Calculated properties

* Ca1 Mg3 Sc2 [P4/mmm]: r²SCAN density of states at the Fermi energy 0.71 per eV per atom
* Ba1 Ga1 Ge2 Mg1 [I-4m2]: r²SCAN density of states at the Fermi energy 0.40 per eV per atom
* YPd [Cmcm]: r²SCAN density of states at the Fermi energy 0.65 per eV per atom
* Cu1 P2 Pd8 [C2/m]: r²SCAN density of states at the Fermi energy 0.42 per eV per atom